Zr2Ir3CuSi4 (P-4m2), +1% biaxial strain in the (001) plane by optPBE-vdW => mean density of states in a window of roughly ±0.2 eV centred on EF 0.469 states/eV per atom, strain energy 0.804 meV atom⁻¹, average of the two in-plane principal stresses (tension taken as positive) 0.882 GPa